First-principles data

| Formula | Space group | System | Method | Remark | Result |
|---|---|---|---|---|---|
| sapphire (Al2O3) | - | C_Al defect, charge state -1 | hybrid DFT (HSE06) | - | distance from C to O (the nearest O) 1.24 Å; stretching force constant between C and O (the nearest O) 46.9 eV/Å²; distance from C to O (the 2nd nearest O) 1.98 Å; stretching force constant between C and O (the 2nd nearest O) -1.2 eV/Å²; distance from C to O (the 3rd nearest O) 2.17 Å; stretching force constant between C and O (the 3rd nearest O) 0.2 eV/Å² |
| Rh self-diffusion along the coincidence interface of Rh(111) with N-terminated wurtzite AlN(000-1) | - | surface cell ratio 4:3, misorientation 30°, ε1 = -0.1% and ε2 = -0.1% in AlN | DFT-PBEsol | the same calculation in r2SCAN missed its lab check; an idealized interface | formation energy of the Rh vacancy 0.63 eV |
| ZrS2 monolayer supported on a polar α-In2Se3-like In2Te3 monolayer | - | 2×2/√3×√3 interface, twist θ = 30°, polar sheet strained to commensurability, its P away from ZrS2, contact on its CN = 6 side | r²SCAN+rVV10 | not checked against measurements | valence band offset (ZrS2's edge minus the polar layer's) -1.020 eV; valence band edge of ZrS2 relative to the vacuum below the polar layer -5.654 eV; conduction band offset (ZrS2's edge minus the polar layer's) -0.379 eV; conduction band edge of ZrS2 relative to the vacuum below the polar layer -4.138 eV |
| monoclinic ZrO2 | - | Ca_Zr-Si_Zr, charge -1, spin 1/2, about C1 symmetry, nucleus: Ca with 7 O at 2.19 to 2.61 Å, part of the defect, 4.69 Å from the atom with the most spin | r²SCAN on HSE06 geometries | this charge is never the stable one | quadrupole coupling eQVzz/h of ⁴³Ca -5.23 MHz; net spin on the atom (in its Voronoi cell) 0.006 electrons |
| the gas-phase protolysis Ti(NH2)2I2 + NH3 → Ti(NH2)3I + HI | - | - | transition-state theory with Eckart tunneling on r²SCAN-D4//ωB97X-D3(BJ) | the same calculation in ωB97M-V missed its lab check on rates | log10 of the rate constant in cm³ molecule⁻¹ s⁻¹ (100 °C, high-pressure limit) -19.9; log10 of the rate constant in cm³ molecule⁻¹ s⁻¹ (200 °C, high-pressure limit) -18.3; log10 of the rate constant in cm³ molecule⁻¹ s⁻¹ (300 °C, high-pressure limit) -17.4; log10 of the rate constant in cm³ molecule⁻¹ s⁻¹ (400 °C, high-pressure limit) -16.7 |
| diamond(111), with one H on each top C atom, after adsorbing 1.1 HF per nm² | - | removal of one surface atom as CF(g), periodic surface cell, 0.88 nm² in area | rev-vdW-DF2//r²SCAN+rVV10 | not checked against measurements; a rebuilt layer, which a real surface needn't reach; an upper bound; this coverage is unstable against its neighbours, or a lower structure was missed | removal energy (at the easiest site found, with any ligands taken from the surface) 8.92 eV |
| acid hydrolysis of the Ga–N bond in the GaN cluster model Ga(OH)F(H2O)-NHGa(OH)2(H2O) by aqueous H3O⁺ | - | 1 M etchant, +3 explicit H2O, hydrolytic cleavage | PBE0-D3(BJ)/SMD//B3LYP-D4 | this method missed its lab check; the change with temperature is unreliable; the metal has fewer neighbors than in many solids, so may react far more easily than its film; the metal may hold too few waters; ωB97M-V's barriers on metals are below measured ones; forms with a further bridge, which can be much lower, were left out | log10 of the Eyring rate per bond in s⁻¹ (80 °C, 1 mol/L of etchant) 4.0; log10 of the Eyring rate per bond in s⁻¹ (160 °C, 1 mol/L of etchant) 3.8 |
| a bilayer of HfSSe (Se-Hf-S from the bottom) on ZrS2 midway between AbC AcB and AbC BaC stacking | - | sites lettered from the bottom, anions in capitals, strained to a common lattice | r²SCAN+rVV10 | not checked against measurements | energy relative to AbC AcB stacking 14.20 meV per unit cell; interlayer spacing between the facing atomic planes 3.222 Å; electrostatic potential step (vacuum above minus below) 72.1 mV |
| the reaction Si3H8* → SiH3SiH2SiH2* + H* on Si-terminated TaSi2(10-12) precovered with 6.5 I per nm² | - | 1.53 nm² cell | r²SCAN+rVV10//rev-vdW-DF2 | not checked against measurements; the surface itself rearranges; an adsorbed state may be short-lived; it may split as it lands; the search may have missed a lower arrangement of the layer | reaction energy (each species adsorbed separately) 1.07 eV |
| Nb4N3 | I4/mmm | interstitial Cl, under 1 bar of Cl2, if no compound forms | RPBE on rescaled r²SCAN geometries | not checked against measurements | log10 of the solubility in Cl atoms per host atom (100 °C) -47.7; log10 of the solubility in Cl atoms per host atom (400 °C) -29.0; log10 of the solubility in Cl atoms per host atom (800 °C) -20.2 |
| 4H-SiC | P63mc | C on Si's site next to F on C's site, 4H polytype, charge 0, spin 1/2, on the hexagonal site of Si and the quasi-cubic site of C, about Cs symmetry, nucleus: C with 3 C at 1.57 Å, part of the defect and with the most spin | hybrid DFT (HSE06) | - | principal ¹³C hyperfine value (smallest in size) 45.3 MHz; principal ¹³C hyperfine value (middle in size) 45.4 MHz; principal ¹³C hyperfine value (largest in size) 237 MHz; core-polarization part of the isotropic ¹³C hyperfine coupling -77.3 MHz |
| (101)-oriented α-cristobalite SiO2 with a single-silanol surface concentration of 4.9 × 10¹⁴ cm⁻² | - | Sb atom (in a molecule with no bond to the surface; bonded to 3 O) of intact adsorbed Sb(OEt)3, adsorbate coverage of 0.61 per nm² | PBEsol ΔSCF on r²SCAN+rVV10 geometries | not checked against measurements; less sure, as electrons probably drifted into a level that the hole pulls down | core-level Sb 3d5/2 binding-energy shift (relative to Sb bonded to 3 O in gaseous Sb(OEt)3) 0.03 eV |
| Ba-alloyed RP Sr5Ti4O13 (2 Sr → Ba per 2 f.u.) | - | lowest in energy of the arrangements tried, relaxed to σij = 0, Cm space group | r²SCAN+rVV10 | not checked against measurements | largest displacement of O from its ideal site 0.11 Å |
| a-InZnO (In:Zn = 2:1) | - | O atom (of a hydroxyl; neighbours In at 2.19 Å (which has 6 O), In at 2.22 Å (6 O), In at 2.25 Å (6 O); H at 1.012 Å; 1.01 Å from the defect) at interstitial H (charge +1; as a hydroxyl; nearest metals In at 2.6 Å, In at 2.7 Å, In at 2.8 Å, In at 2.9 Å and In at 3.0 Å) | LAK on r²SCAN geometries | such values missed their lab check; a learned potential made the glass | quadrupole coupling C_Q of ¹⁷O -4.46 MHz; field-gradient asymmetry η 0.23 |
| Cl–Si(100)(2×1) with one Si–Cl bond per dimer atom | - | C atom (in C6H18AlN3; bonded to 3 H and N; C-N 1.44 Å; one of 4 alike) of reacted Al(NMe2)3 (turned into C6H18AlClN3 (with Cl from the slab, on Si)), adsorbate coverage of 0.85 per nm² | r²SCAN on r²SCAN+rVV10 geometries | other products may be lower | Bader charge of C (ground state) 0.45 e; Bader charge of C (with the core hole, counting its charge) -0.75 e; adsorbate's gain of Bader electrons with the core hole (which overstates the charge transfer) 0.12; range of the initial-state C 1s shifts over the like atoms (highest less lowest) 0.21 eV |
| ZrO2 + 6.25 at.% La + 6.25 at.% Nb (cation basis), orthorhombic Pbca, antipolar | - | coherent with the (001) plane of the polar phase at -2% biaxial strain, in its own most stable orientation, one SQS supercell (Zr28La2Nb2O64) | HSE06 on r²SCAN+rVV10 geometries | not checked against measurements | highest filled level relative to the polar Pca21 film's (aligned at the anions) -0.08 eV; lowest empty level relative to the polar Pca21 film's (aligned at the anions) -0.17 eV |
| Dy2O3 | Ia-3 | interstitial Ar | DFT (r2SCAN) | the guest may have taken a host atom's site; this charge state isn't settled | distance from the Ar atom to its nearest neighbour, Dy (charge +2) 2.57 Å; distance from the Ar atom to its nearest neighbour, Dy (charge +1) 2.52 Å |
| single W adatom on Mo(110) with Pt in a quarter of its top layer | - | - | transition-state theory on r²SCAN+rVV10 | not checked against measurements; the added element's arrangement is assumed | rate per path of hopping in the easiest direction (25 °C) 1.4e-08 s⁻¹; rate per path of hopping in the easiest direction (100 °C) 0.00016 s⁻¹; rate per path of hopping in the easiest direction (250 °C) 6.7 s⁻¹; rate per path of hopping in the easiest direction (400 °C) 2400 s⁻¹ |
| cubic Y2O3 | - | V_O-V_Y, charge -2, spin 1/2, on the Y site with 6 O at a mean 2.28 Å, about C1 symmetry, nucleus: O with 4 Y at 2.28 to 2.30 Å, 4.58 Å from the atom with the most spin | DD-PBE0 on HSE06 geometries | - | isotropic ¹⁷O hyperfine coupling a -11.3 MHz; axial ¹⁷O hyperfine coupling b (A∥ = a + 2b) -1.88 MHz; quadrupole coupling eQVzz/h of ¹⁷O -1.05 MHz; net spin on the atom (in its Voronoi cell) 0.040 electrons |
| CoSi2 | Fm-3m | added Ge atom, having taken the site of one Co, which it pushed off | DFT-PBEsol | not checked against measurements; probably only metastable against splitting into two defects | formation energy relative to that of Ge's most stable site (extreme Co-rich limit, where a native defect costs no energy) 1.39 eV; formation energy relative to that of Ge's most stable site (extreme Si-rich limit, where a native defect costs no energy) 1.17 eV; formation energy relative to that of Ge's most stable site (chemical potentials midway between their two extremes) 1.18 eV |
| monoclinic HfO2 | P21/c, No. 14 | Sr_Hf-V_O, O site in a shell of 3 Hf, mean radius 2.08 Å, charge states +2 and +1 with net moments of 0 μB and 1 μB respectively, the +1 state being metastable | DFT (r2SCAN) | one charge is never the lowest (negative U); the host also self-traps holes; such barriers missed their lab check, and real ones can be far lower | classical capture barrier from the configuration-coordinate curves (hole capture at charge +1) 0.86 eV; Marcus capture barrier (hole capture at charge +1) 0.79 eV |
| P diffusion along the Cu(111)/Si-terminated 3C-SiC(111) coincidence interface | - | surface cell ratio 13:9, misorientation 13.9°, ε1 = -1.4% and ε2 = -1.4% in SiC | DFT (r2SCAN) | this method missed its lab check; an idealized interface | migration barrier of the pair of substitutional P and a vacancy on Cu sites (along [-101]) 1.43 eV; migration barrier of the pair of substitutional P and a vacancy on Cu sites (along [1-21]) 1.43 eV |
| Cu substituting for Al at the Σ5 (210)[001] symmetric tilt grain boundary in CsCl-type NiAl | - | one solute atom per 0.73 nm² | DFT (r2SCAN) | not checked against measurements; the host has moments that may be an artifact | Rice-Wang change in the work of separation per solute atom (negative if embrittling) (solute left where the cleavage finds it) 0.35 eV; change in the work of separation per area (solute left where the cleavage finds it) 0.08 J/m²; free-surface segregation energy from a substitutional site in bulk NiAl (negative if bound) (solute left where the cleavage finds it) 0.22 eV |
| a-InGaO (In:Ga = 1:1) | - | In atom (bonded to 6 O; 3.76 Å from the defect) at interstitial H (charge +1; as a hydroxyl; nearest metals Ga at 2.5 Å, In at 2.7 Å, In at 2.7 Å, Ga at 2.8 Å and In at 3.1 Å) | HSE06 on r²SCAN geometries | such values missed their lab check, which had only other elements; a learned potential made the glass | quadrupole coupling C_Q of ¹¹⁵In 302 MHz |